H in-diffusion at Al-terminated NiAl(100) (1.5 H atoms per nm², from the lowest-energy adsorption site to the lowest-energy subsurface site at depth ≤ 2.15 Å, without tunneling) was studied in r²SCAN+rVV10 + harmonic transition-state theory on rescaled rev-vdW-DF2 geometries and vibrations (remark: not checked against measurements), where its log₁₀ rate constant (s⁻¹) at 200 °C equals -3.3, its log₁₀ rate constant (s⁻¹) at 300 °C equals -0.5 and its log₁₀ rate constant (s⁻¹) at 400 °C equals 1.5.
outward transport of fluorine atoms at the IrSi (011) facet terminated by silicon (axes b < a < c, weakest-bound atom of a 5.1 F atoms/nm² adlayer (4 per cell), rest left on the surface, from its most stable site within 2.15 Å below the surface to its most stable surface site) was studied in r²SCAN+rVV10 + harmonic transition-state theory on rescaled rev-vdW-DF2 geometries and vibrations (remark: not checked against measurements; a host atom moved far off its site; a lower route may have been missed), where its log₁₀ rate constant (s⁻¹) at 200 °C equals -7.0, its log₁₀ rate constant (s⁻¹) at 300 °C equals -3.6 and its log₁₀ rate constant (s⁻¹) at 400 °C equals -1.1.
S penetration into stepped Ru(10-15) (1.0 S/nm², most stable surface site → most stable subsurface site within the top 2.15 Å) was studied in BEEF-vdW + harmonic transition-state theory on rescaled rev-vdW-DF2 geometries and vibrations (remark: not checked against measurements; the saddle leads to a state with a displaced host atom), where its log₁₀ rate constant (s⁻¹) at 200 °C equals -36.2, its log₁₀ rate constant (s⁻¹) at 300 °C equals -27.8 and its log₁₀ rate constant (s⁻¹) at 400 °C equals -21.8.
The reaction In-O + H2 → In-H + H-O of one molecule with one In-O bond in In2O3 (amorphous) (at one representative 2.23 Å In–O bond, attacked In coordinated by 6 O, leaving O by 4 In at 101°, 103° and 114° to that bond) was studied in transition-state theory on r²SCAN+rVV10 (remark: not checked against measurements; a learned potential made the glass; other bonds change too; the search is unsure in glasses with a metal; reducing the cations instead may be far more favourable; rough, as the saddle's unstable mode wasn't resolved; no tunnelling or back reaction), where its intrinsic rate constant at 400 °C with the molecule in place at the bond (log10 of the value in s⁻¹) equals 8.2, its log10 of the reaction rate per bond in s⁻¹ at 400 °C, in equilibrium with the gas at 1 bar equals -8.0, its intrinsic rate constant at 900 °C with the molecule in place at the bond (log10 of the value in s⁻¹) equals 10.0 and its log10 of the reaction rate per bond in s⁻¹ at 900 °C, in equilibrium with the gas at 1 bar equals -2.0.
Within r²SCAN+rVV10 + harmonic transition-state theory on rescaled rev-vdW-DF2 geometries and vibrations, outward H migration at ferromagnetic Ni(111) (outward hop (≤2.15 Å deep → surface) of the weakest-bound H from a 14.7 nm⁻² layer (7 per cell), most stable site to most stable site, other adatoms kept on the surface, no tunneling correction) (remark: not checked against measurements; the saddle leads to a state with another adatom moved) is found to have a log₁₀ rate constant (s⁻¹) at 200 °C of 10.5, a log₁₀ rate constant (s⁻¹) at 300 °C of 11.0 and a log₁₀ rate constant (s⁻¹) at 400 °C of 11.3.
Within BEEF-vdW + harmonic transition-state theory on rescaled rev-vdW-DF2 geometries and vibrations, inward diffusive transport of N at the mixed Si–Ti termination of TiSi(210) (axes b < c < a, 1.0 N atoms/nm², from its most stable site on the surface to that up to 2.15 Å deep) (remark: not checked against measurements; a lower route may have been missed) is found to have a log₁₀ rate constant (s⁻¹) at 200 °C of -1.6, a log₁₀ rate constant (s⁻¹) at 300 °C of 1.0 and a log₁₀ rate constant (s⁻¹) at 400 °C of 2.8.
Within r²SCAN+rVV10 + harmonic transition-state theory on rescaled rev-vdW-DF2 geometries and vibrations, H out-diffusion at the Mo(111) surface (15.5 hydrogen atoms per square nanometre adsorbed (8 per cell), the most weakly bound one diffusing from its most stable site between 2.15 and 4.3 Å deep to its most stable site up to 2.15 Å deep, the others staying on the surface, tunnelling not included) (remark: not checked against measurements; the saddle leads to a state with another adatom moved) is found to have a log₁₀ rate constant (s⁻¹) at 200 °C of 10.6, a log₁₀ rate constant (s⁻¹) at 300 °C of 11.1 and a log₁₀ rate constant (s⁻¹) at 400 °C of 11.4.
S in-diffusion at Al-terminated Al3Ti(110) (S at 1.4 atoms/nm², initial state the most stable surface site, final state the most stable site 2.15–5 Å beneath the surface) was studied in r²SCAN+rVV10 + harmonic transition-state theory on rescaled rev-vdW-DF2 geometries and vibrations (remark: not checked against measurements; the saddle leads to a state with a displaced host atom), where its log₁₀ rate constant (s⁻¹) at 200 °C equals -43.3, its log₁₀ rate constant (s⁻¹) at 300 °C equals -33.5 and its log₁₀ rate constant (s⁻¹) at 400 °C equals -26.7.
Within rev-vdW-DF2 + harmonic transition-state theory, O diffusing outward at the Mo/Si-terminated (110) surface of MoSi2 in its tetragonal form (O_sub → O_ads at 1.9 atoms nm⁻², minimum-energy sites, subsurface site taken within the first 2.15 Å) (remark: not checked against measurements; a host atom moved far off its site; almost no barrier, so only a formal rate) is found to have a log₁₀ rate constant (s⁻¹) at 200 °C of 12.9, a log₁₀ rate constant (s⁻¹) at 300 °C of 12.9 and a log₁₀ rate constant (s⁻¹) at 400 °C of 12.9.
Within transition-state theory on r²SCAN+rVV10, the reaction Si-H + HCl → Si-Cl + H2 of one molecule with one Si-H bond in a-Si:H supercell of composition H12Si108 (hydrogen atomic fraction 10%) (for a typical Si–H bond of 1.5 Å, d(Si–H) = 1.50 Å and d(Si–Si) = 2.33, 2.35, 2.48 Å at the attacked Si, departing H coordinated to 1 Si) (remark: not checked against measurements; a learned potential made the glass; may be several orders of magnitude too high; no tunnelling or back reaction) is found to have an intrinsic rate constant at 25 °C with the molecule in place at the bond (log10 of the value in s⁻¹) of 8.6.
Within transition-state theory on r²SCAN+rVV10, the reaction Si-O + H2 → Si-H + H-O of one molecule with one Si-O bond in amorphous Al2SiO5 (at one 1.62 Å bond picked as typical, with the attacked Si bonded to 5 O, and the leaving O to 1 Si and 2 Al at angles of 93° and 132° to the bond) (remark: not checked against measurements; a learned potential made the glass; other bonds change too; the search is unsure in glasses with a metal; rough, as the saddle's unstable mode wasn't resolved; the attacked bond doesn't fully break; no tunnelling or back reaction) is found to have an intrinsic rate constant at 400 °C with the molecule in place at the bond (log10 of the value in s⁻¹) of -7.4, a log10 of the reaction rate per bond in s⁻¹ at 400 °C, in equilibrium with the gas at 1 bar of -15.0, an intrinsic rate constant at 900 °C with the molecule in place at the bond (log10 of the value in s⁻¹) of 0.5 and a log10 of the reaction rate per bond in s⁻¹ at 900 °C, in equilibrium with the gas at 1 bar of -6.0.
Within BEEF-vdW + harmonic transition-state theory on rescaled rev-vdW-DF2 geometries and vibrations, inward diffusive transport of C at the mixed Al–Ru termination of RuAl(110) (1.3 C/nm², most stable surface site → most stable subsurface site within the top 2.15 Å) (remark: not checked against measurements) is found to have a log₁₀ rate constant (s⁻¹) at 200 °C of -1.1, a log₁₀ rate constant (s⁻¹) at 300 °C of 1.2 and a log₁₀ rate constant (s⁻¹) at 400 °C of 2.9.